We ran TPSS on Co<sub>3</sub>MnNi<sub>3</sub>Pt (P-4m2, no. 115) and found that its density of states within about 0.2 eV of the Fermi energy is 1.294 states/eV per atom, its electron spin polarization in an energy window around E<sub>F</sub> is -30.91 % and its maximum spin magnetic moment on a single atom is 2.876 Bohr magnetons. When Al<sub>2</sub>Ni (Immm, no. 71) (strained +3.6% in shear between [010] and [001]) is calculated with WC, the density of states within about 0.2 eV of the Fermi energy is 0.273 states/eV per atom and the ⟨v<sub>F</sub>⟩ is 7.570 10⁵ m/s. When NbSbTe<sub>4</sub> (P-6m2, no. 187) (under an applied pressure of 2 GPa) is calculated with r²SCAN, the density of states within about 0.2 eV of the Fermi energy is 0.818 states/eV per atom. When ordered PdGe<sub>0.5</sub>Si<sub>0.5</sub> (Pmn2<sub>1</sub>, no. 31) is calculated with r²SCAN, the density of states within about 0.2 eV of the Fermi energy is 0.236 states/eV per atom.